- beta-silicon nitride, As incorporated on the N sublattice, N Wyckoff site 6h, +2 charge state, As displaced into a vacancy-interstitial-like configuration, defect density 1 × 10²⁰ cm⁻³, without phonon-carrier scattering: HSE06 (partly with r2SCAN force constants) + T-matrix and Boltzmann transport (remark: the same calculation in r2SCAN missed its lab check on dopants that give free carriers; the defect's scattering is probably a little low; this method makes the pure crystal's conductivity far too high) avg. phonon-defect relaxation rate 1/τ_def (f = 2 THz) 5.0 ns⁻¹, avg. phonon-defect relaxation rate 1/τ_def (f = 3 THz) 210 ns⁻¹, avg. phonon-defect relaxation rate 1/τ_def (f = 4 THz) 300 ns⁻¹, avg. phonon-defect relaxation rate 1/τ_def (f = 6 THz) 220 ns⁻¹, avg. phonon-defect relaxation rate 1/τ_def (f = 8 THz) 180 ns⁻¹, avg. phonon-defect relaxation rate 1/τ_def (f = 12 THz) 180 ns⁻¹
- B1 magnesium oxide, C incorporated on the O sublattice, charge state +4, off-site C (interstitial–vacancy-like), free-carrier scattering neglected, defect concentration 1×10²⁰ cm⁻³: r2SCAN + T-matrix and Boltzmann transport (remark: this method missed its lab check on dopants that give free carriers; the defect's scattering is probably a little low) avg. phonon-defect relaxation rate 1/τ_def (f = 2 THz) 12 ns⁻¹, avg. phonon-defect relaxation rate 1/τ_def (f = 3 THz) 52 ns⁻¹, avg. phonon-defect relaxation rate 1/τ_def (f = 4 THz) 160 ns⁻¹, avg. phonon-defect relaxation rate 1/τ_def (f = 6 THz) 250 ns⁻¹, avg. phonon-defect relaxation rate 1/τ_def (f = 8 THz) 320 ns⁻¹, avg. phonon-defect relaxation rate 1/τ_def (f = 12 THz) 330 ns⁻¹
- 3C-silicon carbide [F-43m, cubic], Zr incorporated on the Si sublattice, neutral, defect concentration 1 × 10²⁰ cm⁻³: HSE06 (partly with r2SCAN force constants) + T-matrix and Boltzmann transport (remark: the same calculation in r2SCAN missed its lab check; from a small supercell, whose images affect the defect strongly) avg. phonon-defect relaxation rate 1/τ_def (f = 2 THz) 0.88 ns⁻¹, avg. phonon-defect relaxation rate 1/τ_def (f = 3 THz) 9.2 ns⁻¹, avg. phonon-defect relaxation rate 1/τ_def (f = 4 THz) 150 ns⁻¹, avg. phonon-defect relaxation rate 1/τ_def (f = 6 THz) 160 ns⁻¹, avg. phonon-defect relaxation rate 1/τ_def (f = 8 THz) 99 ns⁻¹, avg. phonon-defect relaxation rate 1/τ_def (f = 12 THz) 62 ns⁻¹
- α-aluminum oxide, Hf incorporated on the Al sublattice, neutral charge state, 1 unpaired electron, defect concentration 1 × 10²⁰ cm⁻³: HSE06 (partly with r2SCAN force constants) + T-matrix and Boltzmann transport (remark: the same calculation in r2SCAN missed its lab check; leaves out scattering by the defect's spin or reorientation; the force constants are rough) avg. phonon-defect relaxation rate 1/τ_def (f = 2 THz) 8.6 ns⁻¹, avg. phonon-defect relaxation rate 1/τ_def (f = 3 THz) 430 ns⁻¹, avg. phonon-defect relaxation rate 1/τ_def (f = 4 THz) 280 ns⁻¹, avg. phonon-defect relaxation rate 1/τ_def (f = 6 THz) 99 ns⁻¹, avg. phonon-defect relaxation rate 1/τ_def (f = 8 THz) 110 ns⁻¹, avg. phonon-defect relaxation rate 1/τ_def (f = 12 THz) 140 ns⁻¹
- bixbyite indium(III) oxide [Ia-3, cubic], Er incorporated on the In sublattice, indium site of C2 point symmetry, uncharged, [defect] = 1 × 10²⁶ m⁻³: HSE06 (partly with r2SCAN force constants) + T-matrix and Boltzmann transport (remark: the same calculation in r2SCAN missed its lab check) avg. phonon-defect relaxation rate 1/τ_def (f = 0.5 THz) 0.0054 ns⁻¹, avg. phonon-defect relaxation rate 1/τ_def (f = 1 THz) 0.094 ns⁻¹, avg. phonon-defect relaxation rate 1/τ_def (f = 1.5 THz) 0.58 ns⁻¹, avg. phonon-defect relaxation rate 1/τ_def (f = 2 THz) 2.6 ns⁻¹, avg. phonon-defect relaxation rate 1/τ_def (f = 3 THz) 20 ns⁻¹, avg. phonon-defect relaxation rate 1/τ_def (f = 4 THz) 23 ns⁻¹
- bromellite (beryllium oxide), Ge incorporated on the Be sublattice, neutral, defect concentration 1 × 10²⁰ cm⁻³: r2SCAN + T-matrix and Boltzmann transport (remark: this method missed its lab check) avg. phonon-defect relaxation rate 1/τ_def (f = 3 THz) 740 ns⁻¹, avg. phonon-defect relaxation rate 1/τ_def (f = 4 THz) 150 ns⁻¹, avg. phonon-defect relaxation rate 1/τ_def (f = 6 THz) 68 ns⁻¹, avg. phonon-defect relaxation rate 1/τ_def (f = 8 THz) 160 ns⁻¹, avg. phonon-defect relaxation rate 1/τ_def (f = 12 THz) 140 ns⁻¹, avg. phonon-defect relaxation rate 1/τ_def (f = 16 THz) 160 ns⁻¹
- indium gallium zinc oxide [R3m, rhombohedral], P incorporated on the Ga sublattice, modeled as ordered, q = +2 defects at 1E20/cm³, no phonon scattering by electrons or holes: HSE06 (partly with r2SCAN force constants) + T-matrix and Boltzmann transport (remark: the same calculation in r2SCAN missed its lab check on dopants that give free carriers; the defect's scattering is probably a little low; the real, disordered material conducts heat much less well) avg. phonon-defect relaxation rate 1/τ_def (f = 0.5 THz) 0.023 ns⁻¹, avg. phonon-defect relaxation rate 1/τ_def (f = 1 THz) 0.29 ns⁻¹, avg. phonon-defect relaxation rate 1/τ_def (f = 1.5 THz) 1.3 ns⁻¹, avg. phonon-defect relaxation rate 1/τ_def (f = 2 THz) 4.0 ns⁻¹, avg. phonon-defect relaxation rate 1/τ_def (f = 3 THz) 42 ns⁻¹, avg. phonon-defect relaxation rate 1/τ_def (f = 4 THz) 53 ns⁻¹
- beta-gallium(III) oxide [C2/m, monoclinic], H interstitial, charge +1, defect conc. 1E20 cm-3, w/o free-carrier scattering: r2SCAN + T-matrix and Boltzmann transport (remark: this method missed its lab check on dopants that give free carriers; the defect's scattering is probably a little low) avg. phonon-defect relaxation rate 1/τ_def (f = 1.5 THz) 0.33 ns⁻¹, avg. phonon-defect relaxation rate 1/τ_def (f = 2 THz) 1.3 ns⁻¹, avg. phonon-defect relaxation rate 1/τ_def (f = 3 THz) 6.8 ns⁻¹, avg. phonon-defect relaxation rate 1/τ_def (f = 4 THz) 41 ns⁻¹, avg. phonon-defect relaxation rate 1/τ_def (f = 6 THz) 45 ns⁻¹